amorphous SiO2 surface with an OH density of 4.1 nm⁻², reaction O-H* + Mo(cht)(CO)3 → O-Mo(CO)3(cht·H)* (Mo(cht)(CO)3 = tricarbonyl(cycloheptatriene)molybdenum) at a full inhibitor layer of trimethoxy(propyl)silane (bound by Si(nPr)(OMe)3 + H* → SiC5H13O2* + CH4O; 2.8 per nm²), in-plane cell area 1.45 nm², pressure of the gas 10 Pa by transition-state theory on HSE06-D3(BJ)//r²SCAN+rVV10 (remark: not checked against measurements; from a constrained structure, not a true saddle; one patch of a glass that a learned potential made; the final products' energy is unknown; the slab has a lower form; with estimated vibrations) => log10 of the net rate per site in s⁻¹, ignoring competing reactions (150 °C) -31.0, log10 of the net rate per site in s⁻¹, ignoring competing reactions (250 °C) -25.4, log10 of the net rate per site in s⁻¹, ignoring competing reactions (350 °C) -21.5